Computed values

When tetragonal Ba6Cu3N5 [P4_2mc, #105] is calculated with r²SCAN, the energy separation ΔE to the next valence band is 0.20 eV.
When orthorhombic La2Se2S [Ibam, #72] is calculated with r2SCAN+rVV10, the energy separation ΔE to the next valence band is 0.42 eV.
We ran r2SCAN+rVV10 on triclinic C9H7BrCuN3O2 [P-1, #2] and found that its energy separation ΔE to the next valence band is 0.02 eV.
When tetragonal Ag2CdSiTe4 [I-42m, #121] is calculated with r2SCAN+rVV10, the energy separation ΔE to the next valence band is 0.00 eV.